{"formula": "BaF3Fr", "sg": "R3c, #161", "xc": "r2SCAN+SOC", "E_f [eV atom⁻¹]": -3.57}
{"formula": "CoGe2Hf2Zn", "sg": "P3m1, #156", "xc": "HSE", "E_f [eV atom⁻¹]": -0.40}
{"formula": "Hg5MgSe2Te4", "sg": "P3m1, #156", "xc": "HSE", "remark": "doubtful: it includes the strain energy of another functional's geometry", "E_f [eV atom⁻¹]": -0.40}
{"formula": "L21 AlRu2Ta", "xc": "r²SCAN", "E_f [eV atom⁻¹]": -0.83}
{"formula": "K3NbO9Ta2", "sg": "Cmmm, #65", "xc": "r²SCAN", "E_f [eV atom⁻¹]": -2.87}
{"formula": "AgPtY", "sg": "Cmcm, #63", "xc": "HSE", "E_f [eV atom⁻¹]": -0.92}
{"formula": "AlGaIn2SSeTe2", "sg": "Cm, #8", "xc": "optB86b-vdW", "remark": "doubtful: it includes the strain energy of another functional's geometry", "E_f [eV atom⁻¹]": -0.44}
{"formula": "CaSiZn", "sg": "I4_1md, #109", "xc": "r2SCAN+D3(BJ)-ATM+SOC", "E_f [eV atom⁻¹]": -0.47}
{"formula": "YHfPt4Al2", "sg": "P-6m2", "xc": "r²SCAN", "E_f [eV atom⁻¹]": -1.24}
{"formula": "Pd2Si2Sr", "sg": "I4/mmm, #139", "xc": "r²SCAN", "E_f [eV atom⁻¹]": -0.77}
{"formula": "CaZnO2", "sg": "P3121", "xc": "MACE-MPA-0 (machine-learned potential)", "E_f [eV atom⁻¹]": -2.25}
{"formula": "Al8CoFeMn2", "sg": "I4/mmm, #139", "xc": "GGA-PBEsol", "E_f [eV atom⁻¹]": -0.32}
{"formula": "AsCo4La2P3", "sg": "Amm2, #38", "xc": "r²SCAN", "E_f [eV atom⁻¹]": -0.96}
{"formula": "BiSb3Sc4Se4", "sg": "I4mm, #107", "xc": "r2SCAN+SOC", "E_f [eV atom⁻¹]": -1.22}
{"formula": "F6SiZn", "sg": "R-3, #148", "xc": "r2SCAN+D4+SOC", "E_f [eV atom⁻¹]": -3.14}
{"formula": "YPdAl5", "sg": "P4/mmm", "xc": "GGA-PBEsol", "E_f [eV atom⁻¹]": -0.54}
{"formula": "CuSn2", "sg": "Pnnm, #58", "xc": "r2SCAN-L", "remark": "doubtful: it includes the strain energy of another functional's geometry", "E_f [eV atom⁻¹]": 0.14}
{"formula": "AuBiMg", "sg": "P3m1, #156", "xc": "HSE", "E_f [eV atom⁻¹]": -0.17}
{"formula": "BInN4Sc2", "sg": "Pm, #6", "xc": "SevenNet-l3i5 (machine-learned potential)", "E_f [eV atom⁻¹]": -0.81}
{"formula": "ilmenite-type AsLiO3", "xc": "HSE", "E_f [eV atom⁻¹]": -1.67}
{"formula": "BaHHgSb", "sg": "P4/nmm, #129", "xc": "PET-MAD-S 1.6 (machine-learned potential)", "E_f [eV atom⁻¹]": -0.58}
{"formula": "Te2SeSO8", "sg": "Cm", "xc": "r²SCAN", "E_f [eV atom⁻¹]": -0.98}
{"formula": "NiSbTe", "sg": "Pmn2_1, #31", "xc": "GGA-PBEsol", "E_f [eV atom⁻¹]": -0.25}
{"formula": "CaCuNi", "sg": "Imma, #74", "xc": "HSE", "remark": "doubtful: it includes the strain energy of another functional's geometry", "E_f [eV atom⁻¹]": -0.08}